amorphous InGaO_x (In/Ga = 1/5), Ga atom (bonded to 5 O; 2.48 Å from the defect) at interstitial H (charge +1; as a hydroxyl; nearest metals Ga at 2.5 Å, Ga at 2.6 Å, In at 2.8 Å, Ga at 2.8 Å and Ga at 2.8 Å) by DFT (r2SCAN) (remark: not checked against measurements; a learned potential made the glass; includes a lasting rearrangement of the glass; without the cell's charged background, about 0.2 eV higher per unit of positive charge; with the core hole its sign may differ) -> initial-state Ga 1s binding-energy shift (relative to its element's mean in the defect-free film) 0.31 eV, initial-state Ga 1s binding-energy shift (relative to the same atom without the defect) 0.10 eV
amorphous Ga2O3, Ga atom (bonded to 4 O; 3.34 Å from the defect) at an O vacancy (charge 0; the missing O was bonded to 3 Ga; nearest metals Ga at 1.4 Å, Ga at 1.8 Å, Ga at 2.2 Å, Ga at 2.8 Å and Ga at 3.0 Å) by DFT (r2SCAN) (remark: not checked against measurements; a learned potential made the glass; with the core hole its sign may differ) -> initial-state Ga 1s binding-energy shift (relative to its element's mean in the defect-free film) 0.37 eV, initial-state Ga 1s binding-energy shift (relative to the same atom without the defect) 0.26 eV
amorphous GaZnO_x (Ga/Zn = 5/1), Ga atom (neighbours O at 1.86, 1.87 and 1.93 Å; H at 1.53 Å; nearest metal Ga at 2.81 Å; 1.53 Å from the defect) at interstitial H (charge -1; as H on metal; nearest metals Ga at 1.5 Å, Zn at 2.2 Å, Ga at 2.7 Å, Ga at 3.0 Å and Ga at 3.3 Å) by DFT (r2SCAN) (remark: not checked against measurements; a learned potential made the glass; usually not the lowest form at this charge; includes a lasting rearrangement of the glass; without the cell's charged background, about 0.2 eV higher per unit of positive charge; with the core hole its sign may differ) -> initial-state Ga 1s binding-energy shift (relative to its element's mean in the defect-free film) 0.09 eV, initial-state Ga 1s binding-energy shift (relative to the same atom without the defect) -0.13 eV
amorphous GaZnO_x (Ga/Zn = 2/1), Ga atom (bonded to 4 O; to 5 O without the defect; 2.85 Å from the defect) at an O vacancy holding one H (charge -1; as H on metal; the missing O was bonded to 3 Ga; nearest metals Ga at 1.2 Å, Ga at 1.8 Å, Ga at 2.8 Å, Ga at 2.9 Å and Zn at 3.5 Å) by DFT (r2SCAN) (remark: not checked against measurements; a learned potential made the glass; metals trap two of the electrons; without the cell's charged background, about 0.2 eV higher per unit of positive charge; with the core hole its sign may differ) -> initial-state Ga 1s binding-energy shift (relative to its element's mean in the defect-free film) 0.29 eV, initial-state Ga 1s binding-energy shift (relative to the same atom without the defect) 0.20 eV